Calculated properties

reactant complex of the gas-phase abstraction Hf(N(CH3)2)3Cp + OH → Hf(CH3NCH2)(N(CH3)2)2Cp + H2O, S = 1/2 by PBE0-D3(BJ)//ωB97X-D3(BJ) (remark: not checked against measurements) -> enthalpy minus the summed enthalpies of the isolated reactants, all at 298 K -214.2 kJ/mol
the reactant complex of the gas-phase ligand exchange Hf(N(CH3)2)4 + SiH2Cl2 → Hf(N(CH3)2)3Cl + SiH2ClN(CH3)2, singlet by r²SCAN-D4//ωB97X-D3(BJ) (remark: not checked against measurements) -> enthalpy minus the summed enthalpies of the isolated reactants, all at 298 K -38.5 kJ/mol
intermediate of the gas-phase protolysis RuCp2 + PH3 → Ru(PH2)Cp + CpH, singlet, whose only reacting bonds are the old Ru-C and the new Ru-P, off the path by r²SCAN-D4//ωB97X-D3(BJ) (remark: not checked against measurements) -> enthalpy minus the summed enthalpies of the isolated reactants, all at 298 K 117.3 kJ/mol
reactant complex of the gas-phase ligand exchange Al(CH3)2Cl + Al(N(CH3)2)3 → Al(N(CH3)2)(CH3)2 + Al(N(CH3)2)2Cl, spin singlet by r²SCAN-D4//ωB97X-D3(BJ) (remark: not checked against measurements) -> enthalpy minus the summed enthalpies of the isolated reactants, all at 298 K -150.4 kJ/mol
the reactant complex of the gas-phase abstraction Rh(EtCp)(chd) + Br → Rh(cyclo[C(CHCH3)CHCHCHCH])(chd) + HBr, doublet; chd: 1,3-cyclohexadiene by r²SCAN-D4//ωB97X-D3(BJ) (remark: not checked against measurements) -> enthalpy minus the summed enthalpies of the isolated reactants, all at 298 K -121.9 kJ/mol
intermediate in the gas-phase formation of RhCl(CO)2 and Si(CH2CHCH2)(CH3)3 from Rh(CH2CHCH2)(CO)2 and SiCl(CH3)3 via ligand exchange, singlet spin state, its reacting bonds limited to the old rhodium–carbon and the new rhodium–chlorine by ωB97M-V//ωB97X-D3(BJ) (remark: not checked against measurements) -> enthalpy minus the summed enthalpies of the isolated reactants, all at 298 K 50.2 kJ/mol
encounter complex in the gas-phase protolytic reaction of Al(C2H5)(NH2)2 with NH3 yielding Al(NH2)3 and C2H6, spin singlet by PBE0-D3(BJ)//ωB97X-D3(BJ) (remark: not checked against measurements) -> enthalpy minus the summed enthalpies of the isolated reactants, all at 298 K -79.7 kJ/mol
the reactant complex of the gas-phase abstraction Pt(MeCp)(CH3)3 + O → Pt(MeCp)(CH2)(CH3)2 + OH, triplet by ωB97M-V//ωB97X-D3(BJ) (remark: not checked against measurements) -> enthalpy minus the summed enthalpies of the isolated reactants, all at 298 K -48.0 kJ/mol